Calculated properties

Mo2C in Pnnm, (110) surface, 10.4 Å film by HSE06 -> calculated Eg 0.0 eV [experimental value: bulk Mo2C (hexagonal, L'3 type, P63/mmc): band gap 0 eV (a metal, no gap)]
ordered Ta0.75Nb0.25S2 in Immm, no. 71 by HSE06 -> calculated Eg 0.0 eV
Pt2Ni in I41/amd, no. 141, (001) face, 5.7 Å thick film by vdW-DF-C09 -> calculated Eg 0.0 eV
YPdGe2 in Cmcm, no. 63, (001) face, 8.5 Å thick film by HSE06 -> calculated Eg 0.0 eV
GeI2 in P-3m1, sheet, 1 layer by HSE12s -> calculated Eg 2.8 eV
LiBaP in P-6m2, no. 187, (11-20) face, 17.5 Å thick film by HSE06 -> calculated Eg 1.2 eV
LaGa3 in C2/m, no. 12, (001) face, 13.9 Å thick film by HSE06 -> calculated Eg 0.0 eV
Mn3CoSi in P213, (001) surface, 6.0 Å film by PBEsol (remark: doubtful) -> calculated Eg 0.0 eV
cubic cerium(IV) oxide, (111) face, 6.2 Å thick film by HSEsol -> calculated Eg 3.5 eV [experimental value: bulk CeO2 (Fm-3m): band gap 3.2 eV (approximate value)]
Ir3Zn2Ga in Cmmm, no. 65 by r2SCAN -> calculated Eg 0.0 eV
BaPdZnAl in R3m, no. 160, (11-20) face, 6.5 Å thick film by r2SCAN -> calculated Eg 0.0 eV
Ca3PdIn3Ge2 in P-62m, no. 189 by optB88-vdW -> calculated Eg 0.0 eV